* rhombohedral Al4C3 (space group R-3m), +1% uniaxial strain along [11-20]: DFT (PBEsol) energy relative to the unstrained cell 0.937 meV/atom, uniaxial stress, positive in tension 2.736 GPa
* ScSrNaF6 (space group P312): optB88-vdW lowest optical phonon at the zone centre (negative if imaginary) 58.34 cm⁻¹
* Ga2AlInP4 (space group Amm2), on the lattice of InAlGa2As4: r2SCAN+D4 calculated smallest direct gap 1.273 eV
* Hg5S2SeTe2 (space group C2/m), on the lattice of Sn5S2SeTe2: r2SCAN+rVV10 density of states within about 0.2 eV of the Fermi level 0.307 states/eV per atom
* Zn2SnSiN4 (space group Pm): DFT (PBEsol) (remark: without LO-TO splitting) highest zone-center phonon 906 cm⁻¹
* InTlNa2F6 (space group R3): DFT (r2SCAN) (remark: doubtful) hole mass (harmonic mean over directions) 3.351 m_e
* ZnLaSi (space group P-6m2): r2SCAN-L density of states within about 0.2 eV of the Fermi level 0.717 states/eV per atom, mean Fermi velocity 3.183 10⁵ m/s
* GaNiLa2 (space group R3m): MACE-MPA-0 (machine-learned potential) (remark: doubtful: it relaxed to a cell whose proportions differ from the given one's by over 8%) formation energy -0.42 eV per atom
* La4Ba2S7O (space group R3m): DFT (PBEsol) volume 30.2 Å³ per atom
* ordered CdSe0.5Te0.5 (space group I-42d), at 2 GPa: DFT (PBEsol) (remark: without LO-TO splitting) highest zone-center phonon 196 cm⁻¹
* AlGa4CuTe8 (space group P-42m): r2SCAN+rVV10+SOC hole mass (harmonic mean over directions) 0.193 m_e
* Be4Te3O (space group P-43m): hybrid DFT (HSE06) lowest optical phonon at the zone centre (negative if imaginary) 105.2 cm⁻¹